## Fm-3m MgS(100) on I41/a CaZnF4(001)
r²SCAN+rVV10 results
work of separation (WoS): 1.36 J/m2
minimum interfacial distance: 1.94 Å
interface dipole potential: -1.03 eV

## Zr5Si3–SiGe(001) interface
r²SCAN with HSE06 band edges results
electron barrier height: 0.512 eV
hole barrier height: 0.522 eV